Within LDA on r2SCAN+rVV10 geometries, a shorted capacitor of polar (Pca21) Hf0.5Zr0.5O2 (111) between Pt(111) electrodes (6 cation planes thick, ordered alloy, fcc Pt strained to fit the film, abrupt single-domain model, polarization counted from cubic fluorite, polarized from bottom to top, with one O vacancy just under cation plane 6 from the bottom (by its place in the cubic fluorite), on a site that is threefold in the bulk, one per 45 Å², neutral cell) (remark: not checked against measurements; an electrode reconstructed; the vacancy moved to another sort of site, and these values are for that one) is found to have a vacancy formation energy (relative to O2 at 0 K, uncorrected) of 3.02 eV.
Within PBEsol on r2SCAN+rVV10 geometries, a wurtzite-phase AlN (0001) layer between two grounded O-terminated RuO2 (101) contacts (8 cation planes thick, rutile RuO2 strained to fit the film, single domain, polarized from bottom to top, with one N vacancy in the outermost layer at the top interface, one per 50 Å², neutral cell) (remark: not checked against measurements; an electrode reconstructed) is found to have a vacancy formation energy (relative to N2 at 0 K, uncorrected) of 3.82 eV.
Within r2SCAN+rVV10, a shorted capacitor of polar (Pca21) Hf0.5Zr0.5O2 (111) between Ir(111) electrodes (6 cation planes thick, ordered alloy, fcc Ir strained to fit the film, abrupt single-domain model, polarization counted from cubic fluorite, polarized from bottom to top, with one O vacancy just above cation plane 1 from the bottom (by its place in the cubic fluorite), on a site that is threefold in the bulk, one per 45 Å², neutral cell) (remark: not checked against measurements; includes a local reversal of the film's polarization) is found to have a vacancy formation energy (relative to O2 at 0 K, uncorrected) of 4.56 eV.
Within LDA on r2SCAN+rVV10 geometries, (0001)-oriented wurtzite Al0.67Sc0.33N between shorted (111)-oriented aluminum electrodes (8 cation planes thick, ordered alloy with zigzag chains of the rarer cation, fcc Al strained to fit the film, abrupt single-domain model, polarized from bottom to top, with one N vacancy in the layer of cation plane 7 from the bottom, one per 55 Å², neutral cell) (remark: not checked against measurements; an electrode reconstructed) is found to have a vacancy formation energy (relative to N2 at 0 K, uncorrected) of 4.66 eV.
a shorted capacitor of polar (Pca21) HfO2 (111) between Ru(0001) electrodes (6 cation planes thick, hcp Ru strained to fit the film, abrupt single-domain model, polarization counted from cubic fluorite, polarized from bottom to top, with one O vacancy just under cation plane 3 from the bottom (by its place in the cubic fluorite), on a site that is threefold in the bulk, one per 45 Å², neutral cell) was studied in RPBE on r2SCAN+rVV10 geometries (remark: not checked against measurements), where its vacancy formation energy (relative to O2 at 0 K, uncorrected) equals 5.83 eV.
Within PBEsol on r2SCAN+rVV10 geometries, a wurtzite-phase AlN (0001) layer between two grounded O-terminated IrO2 (101) contacts (8 cation planes thick, rutile IrO2 strained to fit the film, single domain, polarized from bottom to top, with one N vacancy in the outermost layer at the bottom interface, one per 50 Å², neutral cell) (remark: not checked against measurements; an electrode reconstructed) is found to have a vacancy formation energy (relative to N2 at 0 K, uncorrected) of 0.29 eV.
the Ru/o-ZrO2/Ru stack in short circuit ((111)-oriented Pca2_1 film, (0001)-oriented metal) (6 cation planes thick, hcp Ru strained to fit the film, abrupt single-domain model, polarization counted from cubic fluorite, polarized from bottom to top, with one O vacancy just above cation plane 4 from the bottom (by its place in the cubic fluorite), on a site that is fourfold in the bulk, one per 46 Å², neutral cell) was studied in PBEsol with a finer k-mesh on r2SCAN+rVV10 geometries (remark: not checked against measurements), where its vacancy formation energy (relative to O2 at 0 K, uncorrected) equals 5.87 eV.